Simulation summary

RhIn2 (space group P4/mmm, #123) / PBEsol / electronic DOS in a window of about ±0.4 eV centered on the Fermi energy: 0.487 states/eV per atom
MnCr (space group Pm-3m), 1 + 1 superlattice / PBEsol / electronic DOS in a window of about ±0.4 eV centered on the Fermi energy: 1.569 states/eV per atom / spin polarisation near the Fermi level: 10.39 % / largest local spin magnetic moment μ_spin: 0.386 μB
BaAg2ZnSi (space group Imm2) / HSEsol / electronic DOS in a window of about ±0.4 eV centered on the Fermi energy: 0.279 states/eV per atom
Sc3Bi2Te (space group P-3m1) / HSE12 / electronic DOS in a window of about ±0.4 eV centered on the Fermi energy: 0.324 states/eV per atom
GeSe2 (germanium(IV) selenide) (space group P42/nmc, #137) / LDA / electronic DOS in a window of about ±0.4 eV centered on the Fermi energy: 0.188 states/eV per atom
GaInO2 (space group R-3m, #166) / r²SCAN / electronic DOS in a window of about ±0.4 eV centered on the Fermi energy: 0.111 states/eV per atom
LiPd2 (space group Fd-3m, #227) / BLYP / electronic DOS in a window of about ±0.4 eV centered on the Fermi energy: 0.522 states/eV per atom
VWB2 (space group Imm2, #44) / rev-vdW-DF2 / electronic DOS in a window of about ±0.4 eV centered on the Fermi energy: 0.512 states/eV per atom
PdRu (space group P-6m2, #187), 3 + 3 superlattice / r²SCAN / electronic DOS in a window of about ±0.4 eV centered on the Fermi energy: 1.048 states/eV per atom
TiRh2Si (space group I4/mmm, #139) / PBEsol / electronic DOS in a window of about ±0.4 eV centered on the Fermi energy: 0.547 states/eV per atom
NbCuNi (space group Pma2), 2 + 2 superlattice / PBEsol / electronic DOS in a window of about ±0.4 eV centered on the Fermi energy: 1.310 states/eV per atom
LaYRh2In4 (space group Amm2, #38), 1 + 1 superlattice / r²SCAN / electronic DOS in a window of about ±0.4 eV centered on the Fermi energy: 0.476 states/eV per atom
LuHfMnNi2 (space group Pmmn, #59), 2 + 2 superlattice / PBEsol / electronic DOS in a window of about ±0.4 eV centered on the Fermi energy: 1.013 states/eV per atom / spin polarisation near the Fermi level: -12.73 % / largest local spin magnetic moment μ_spin: 2.996 μB
CoPt2NiAl4 (space group Pmmm) / MGGAC / electronic DOS in a window of about ±0.4 eV centered on the Fermi energy: 0.321 states/eV per atom / spin polarisation near the Fermi level: -5.54 % / largest local spin magnetic moment μ_spin: 1.315 μB
MnCoFe2Al8 (space group P4/mmm, #123), 1 + 1 superlattice / HSE06 / electronic DOS in a window of about ±0.4 eV centered on the Fermi energy: 0.076 states/eV per atom / spin polarisation near the Fermi level: -18.90 % / largest local spin magnetic moment μ_spin: 1.437 μB
BaNiS3 (space group P63/mmc) / r²SCAN (remark: doubtful: the average over energy may be far from the value at the Fermi level itself, and can even change the other way) / electronic DOS in a window of about ±0.4 eV centered on the Fermi energy: 0.346 states/eV per atom
TaVIr2 (space group P4/mmm, #123), 3 + 3 superlattice / SOGGA / electronic DOS in a window of about ±0.4 eV centered on the Fermi energy: 0.923 states/eV per atom
V10PtRh (space group Pmma, #51), 2 + 2 superlattice / r²SCAN / electronic DOS in a window of about ±0.4 eV centered on the Fermi energy: 0.809 states/eV per atom
MgCdScN (space group P2/m, #10), 1 + 1 superlattice / r2SCAN+D3(BJ) / electronic DOS in a window of about ±0.4 eV centered on the Fermi energy: 0.611 states/eV per atom
NbMoSe4 (space group R3m, #160), 2 + 2 superlattice / GFN1-xTB (tight binding) / electronic DOS in a window of about ±0.4 eV centered on the Fermi energy: 0.514 states/eV per atom
Ca2La2Zn2Al (space group R-3m, #166), 2 + 2 superlattice / LDA / electronic DOS in a window of about ±0.4 eV centered on the Fermi energy: 1.074 states/eV per atom
Mg4NiPdAl2 (space group P-6m2), 3 + 3 superlattice / HSE06 (remark: doubtful: the k-mesh, or the interpolation on it, may be too coarse) / electronic DOS in a window of about ±0.4 eV centered on the Fermi energy: 0.272 states/eV per atom
Mn2FePb3 (space group Cmmm, #65) / MGGAC / electronic DOS in a window of about ±0.4 eV centered on the Fermi energy: 0.510 states/eV per atom / spin polarisation near the Fermi level: -13.72 % / largest local spin magnetic moment μ_spin: 3.539 μB
Ta4ReWMn2 (space group Pmm2, #25) / HISS+SOC / electronic DOS in a window of about ±0.4 eV centered on the Fermi energy: 0.322 states/eV per atom